First-principles data

We ran HSE06 hybrid DFT on SiGe (Imm2) and found that its calculated bandgap is 1.02 eV. In the lab, Si0.5Ge0.5 (alloy, amorphous) shows an optical gap of 1.45 eV (film, hydrogenated a-Si,Ge:H, about 50 at.% Ge, glow discharge, Tauc plot).
We ran DFT (PBE) on IrPt3Si4 (No. 6) (-2.4% biaxial strain in the (010) plane) and found that its calculated bandgap is 0.00 eV.
We ran GW (G₀W₀@LDA) on indium phosphide (-2% biaxial strain in the (001) plane) and found that its calculated bandgap is 1.03 eV. When unstrained InP (zincblende, F-43m) is measured, the band gap is 1.34 eV (300 K).
When CdPtF6 (R-3m) is calculated with DFT (PBE), the calculated bandgap is 2.49 eV.
We ran r2SCAN meta-GGA on Sc2BiAlO6 (No. 187) and found that its calculated bandgap is 2.29 eV.
We ran RPBE+D3 on Bi2SbTe3 (P3m1) (remark: doubtful: the gap is so narrow that the bands may be crossed or inverted) and found that its calculated bandgap is 0.12 eV.
When In8P2As3Sb3 (No. 156) is calculated with DFT (PBE), the calculated bandgap is 0.00 eV.
We ran BLYP on Cr6BSnSi (No. 174) and found that its calculated bandgap is 0.00 eV.
When WSnSe4 (No. 31) (at 1 GPa) is calculated with DFT (PBEsol), the calculated bandgap is 0.00 eV.
We ran PW91 on AuGaAlSb3 (No. 44) and found that its calculated bandgap is 0.00 eV.
We ran GFN1-xTB (tight binding) on ZrMo3S8 (No. 25) (-2.4% biaxial strain in the (010) plane) (remark: doubtful: it relaxed to a cell whose proportions differ from the given one's by over 8%) and found that its calculated bandgap is 0.00 eV.
When Ga4SeS3 (No. 156) is calculated with rSCAN, the calculated bandgap is 1.70 eV.